Calculations on rhombohedral Mg$_{3}$ZnSn$_{2}$O$_{8}$ in R-3m with MACE-MPA-0 (machine-learned potential) yield a bulk modulus B of 150 GPa.
Calculations on the (001) surface of alpha-Sr$_{2}$VO$_{4}$ in I4/mmm (thickness t = 18.8 Å) with PBE yield a magnetization M of 0.11 Bohr magnetons per atom.
Calculations on the (100) surface of tetragonal RuCuAl$_{4}$ in I422 (thickness t = 11.9 Å) with LDA yield a workfunction of 4.40 eV.
With r²SCAN, we obtain for MgCd4HgSe4S2 in Cm a directionally averaged hole effective mass (harmonic mean) of 0.312 m_0 and a ΔE$_{mix}$ vs. Cm MgCd$_{4}$HgSe$_{6}$ and Cm MgCd$_{4}$HgS$_{6}$ of 11.86 meV per atom.